Calculated properties

monoclinic tungsten molybdenum sulfide WMo2S6 (Cm, No. 8), under uniaxial strain of -0.75% in the [010] direction
functional: GFN1-xTB (tight binding)
remark: doubtful: it relaxed to a cell whose proportions differ from the given one's by over 8%
average volume per atom: 17 Å3/atom

SnBiBr (P3m1)
functional: r2SCAN+rVV10
average volume per atom: 30 Å3/atom

Sn7Ge3Pb2 (P3m1)
functional: GGA-PBE
average volume per atom: 34 Å3/atom

tetragonal TiHfCN (P4/mmm, No. 123), under uniaxial strain of -0.8% in the [001] direction
functional: GGA-PBEsol
average volume per atom: 11 Å3/atom

rhombohedral Zn5S2Te3 (R3m, No. 160), under uniaxial strain of -1.5% in the [1-100] direction
functional: GGA-PBEsol
average volume per atom: 24 Å3/atom

trigonal Hg6S2Se3Te (P3m1, No. 156), +2% (0001) biaxial strain
functional: DFT-LDA
average volume per atom: 28 Å3/atom

rhombohedral titanium vanadium carbide Ti4VC5 (R-3m, No. 166)
functional: GGA-PBEsol
average volume per atom: 10 Å3/atom

triclinic Li3Te4TaO12 (P1, No. 1), -1.5% (001) biaxial strain
functional: GGA-PBE
average volume per atom: 14 Å3/atom